DFT results

| compound | case | theory | remark | core-level Ga 2p3/2 binding energy (from the vacuum level of the adsorbate-free surface, calibrated to one measured line) [eV] |
|---|---|---|---|---|
| hydroxylated β-Ga$_2$O$_3$(010) at a terminal OH coverage of 5.8 nm⁻² and a bridging OH coverage of 5.8 nm⁻² | Ga atom (in CH3Ga; bonded to C, and to 4 O of the surface) of the adsorbed product of the step O-H* + O-GaMe2* → (O)2GaMe* + CH4 (earlier: GaMe3 binds at O-H and loses Me as CH4), coverage 0.73 per nm² | HSE06 ΔSCF on r2SCAN+rVV10 geometries | its lab check passed, but had no case like this; its calibration, in a metal, may not carry over; the product may have lower forms | 1122.27 |